{"compound": "monoclinic TaW₅", "space_group": "C2/m, monoclinic", "method": "PET-MAD-S 1.6 (machine-learned potential)", "heat of formation [eV per atom]": -0.05}
{"compound": "trigonal Ag₈AuIn₃", "space_group": "P3m1, trigonal", "system": "neutral gold antisite on the silver site (site 7 of 8), 48 atoms per supercell, pure elements as reference", "method": "SevenNet-0 (machine-learned potential)", "formation energy E_f [eV]": -0.22}
{"compound": "tetragonal Ba₂CdH₆", "space_group": "I4/mmm, tetragonal", "system": "indium atom occupying a cadmium lattice site, substituted fraction x = 1/5", "method": "r2SCAN meta-GGA", "cell parameter a [Å]": 4.226, "c-axis length [Å]": 15.10, "mean distance between the dopant and its 6 nearest neighbours [Å]": 2.013, "ΔV_atom/V_atom [%]": 0.788}
{"compound": "monoclinic Mo₂S₈TaW", "space_group": "Pm, monoclinic", "system": "neutral tungsten antisite on the molybdenum site (site 2 of 2), 24 atoms per supercell, pure elements as reference", "method": "optB88-vdW", "remark": "doubtful: it includes the strain energy of another functional's geometry", "formation energy E_f [eV]": 0.13}
{"compound": "orthorhombic Ga₄Mg₃Zn (100) surface", "space_group": "Immm, orthorhombic", "system": "d_slab = 6.0 Å", "method": "GGA-PBEsol", "E_vac − EF [eV]": 3.45}
{"compound": "Ga₃Sr₂Zn₆", "system": "(10-10) surface slab, thickness: approx. 13 Å, indexing: ordered cell, substitution: Al for outermost Ga", "method": "GGA-PBEsol", "E_vac − EF [eV]": 3.35}
{"compound": "monoclinic Co₄Fe₃Mn₂Ni₃", "space_group": "Cm, monoclinic", "system": "neutral cobalt monovacancy (next to 5 Co, 4 Mn and 3 Ni), supercell size: 36 atoms", "method": "GGA-PBEsol", "remark": "doubtful: the cells may be in different spin or electronic states, so their differences needn't come from the stated change", "near-Fermi-level density of states (DOS, window half-width ≈ 0.4 eV) [states/eV per atom]": 1.366, "spin polarization P close to the Fermi level [%]": -8.08, "total spin magnetic moment of the cell [μB]": 38.51, "largest local magnetic moment (spin contribution) [μB]": 2.353}
{"compound": "orthorhombic O₄TiW (100) surface", "space_group": "P2₁2₁2, orthorhombic", "system": "d_slab = 9.3 Å", "method": "HISS", "remark": "doubtful: this k-mesh is coarse for a metal", "VBM depth below vacuum [eV]": 6.59}
{"compound": "tetragonal GeO₄Sr₂", "space_group": "I4/mmm, tetragonal", "system": "neutral native strontium interstitial, supercell size: 35 atoms", "method": "PBE0", "remark": "doubtful", "theoretical max. energy gap near EF [eV]": 3.247}
{"compound": "Ga5AlNP5", "space_group": "Pm", "method": "DD-PBE0", "theoretical max. energy gap near EF [eV]": 0.911, "theoretical E_LUMO − E_HOMO [eV]": 0.911}
{"compound": "orthorhombic AsLa₄P₃Pd₂Pt₂", "space_group": "Imm2, orthorhombic", "method": "MACE-MPA-0 (machine-learned potential)", "bulk elastic modulus [GPa]": 102}
{"compound": "tetragonal Mg₂PdSc₂ (110) surface", "space_group": "I4/mmm, tetragonal", "system": "d_slab = 9.2 Å", "method": "SevenNet-l3i5 (machine-learned potential)", "surface energy γ [J/m^2]": 0.71}